First-principles data

| compound | symmetry | system | functional | remark | result |
|---|---|---|---|---|---|
| α-quartz GeO2 | P3121 | Si on Ge's site next to Si on Ge's site, charge 0, C1 symmetry, local vibrational mode: the 12th highest of 16, in a phonon gap | r2SCAN meta-GGA | its lab check passed, but had no case like this | isotopic shift of the harmonic frequency on replacing both ²⁸Si atoms of the defect with ³⁰Si -2.4 cm-1 |
| non-crystalline In–Ga–Zn oxide with [In]:[Ga]:[Zn] = 3:2:1 | - | O atom (bonded to 3 In and 1 Ga at 1.86 to 2.32 Å), sample 6, generated by quenching, no defect introduced | r2SCAN meta-GGA | such values missed their lab check; a learned potential made the glass | ¹⁷O C_Q -3.59 MHz; asymmetry parameter of the nuclear quadrupole interaction 0.32 |